{"formula": "clean Ti(0001) surface", "case": "surface Ti atom (bonded to 9 Ti, and to O and C of the adsorbate; level with the adsorbate-free surface's top heavy atom; one of 2 alike) beside reacted HCOOH (split into CHO2 (on Ti) and H (on Ti)), at a coverage of 0.84/nm²", "xc": "RPBE ΔSCF on r2SCAN+rVV10 geometries", "remark": "its lab check passed, but had no case like this; other products may be lower", "core-level Ti 2p3/2 binding energy (from the Fermi level, calibrated to one measured line) [eV]": 453.78, "core-level Ti 2p3/2 binding-energy shift (relative to the substrate's own line) [eV]": 0.05}
{"formula": "a Si dangling bond (backed by two O and one Si) near the interface of SiO2 on Si(001) (model 2)", "case": "0.9 Å into the amorphous SiO2 from interface 1, total charge 0, reaction: Si-F + H2O → Si-OH + HF", "xc": "r2SCAN", "remark": "one path at one site in one model; not checked against measurements", "forward barrier [eV]": 1.33}